Calculated properties

## MnCo2AuN [P4/mmm]
r2SCAN with spin–orbit coupling results
Mn orbital moment for magnetization along the c axis: 0.000 μB
Co orbital moment for magnetization along the c axis: 0.056 μB
Au orbital moment for magnetization along the c axis: 0.047 μB
orbital magnetic moment of manganese with spins along the a axis: 0.007 μB
orbital magnetic moment of gold with spins along the a axis: 0.051 μB